formula, space group, system, method, remark, result
GaPdNb, "P6_3/mmc, No. 194", -, PBEsol, -, volume 15.4 Å³/atom
MgB2C2, "Pnnm, No. 58", -, HSE06, -, lattice constant a 4.608 Å; lattice constant b 7.214 Å; lattice constant c 2.759 Å; density 2.533 g/cm³; mean distance to the nearest neighbour 1.717 Å
CaClI, "C2/m, No. 12", at 0.5 GPa, r2SCAN+D3(BJ), -, volume 33.3 Å³/atom
RbAgCdTe2, I-4m2, on the lattice of RbNaCdTe2, PBEsol, -, calculated band gap 0.58 eV
CsBe4P2As, P4/mmm, -, mTASK, -, hole mass (harmonic mean over directions) 0.371 m_e
InTaTiC, "P6_3mc, No. 186", on the lattice of TiVInC, PBEsol, -, phonon-limited resistivity at 300 K 16.9 μΩ cm
NiCoTe2O2, "P4mm, No. 99", -2.4% biaxial strain in the (001) plane, PBEsol, -, volume 17.0 Å³/atom
V3TaC4, "Pm-3m, No. 221", -, HSE06, -, volume 9.4 Å³/atom
Ag2PdY3, "P4/mmm, No. 123", -, PET-OMat-S (machine-learned potential), -, shear modulus (Hill average) 20.13 GPa; Young's modulus (Hill average) 55.02 GPa; elastic constant C11 82.87 GPa; elastic constant C12 58.00 GPa; elastic constant C13 62.83 GPa; elastic constant C33 87.04 GPa
Sc3Bi2Se, C2/m, -, LDA, -, volume 23.2 Å³/atom
Ga2PSb, "R3m, No. 160", +2.4% biaxial strain in the (0001) plane, MACE-MPA-0 (machine-learned potential), -, volume 26.0 Å³/atom
SrBa2S3, "P-3m1, No. 164", -, r2SCAN, -, volume 31.2 Å³/atom
AuNi4Ti, "F-43m, No. 216", -, HSE06, -, volume 12.2 Å³/atom
RhPt3, Pm-3m, -, vdW-DF, -, density of states within about 0.2 eV of the Fermi level 2.026 states/eV per atom
GaZnAuTi, "Pmmm, No. 47", -, PET-OMAD-S (machine-learned potential), without LO-TO splitting, top optical phonon 264 cm-1
GaAlFe6Si4, "I4/mmm, No. 139", "+3% uniaxial strain along [001], other dimensions held", PBEsol, without LO-TO splitting, top optical phonon 407 cm-1